Sc3Ni2Cd (P4/mmm, No. 123) / r2SCAN / formation energy -0.44 eV per atom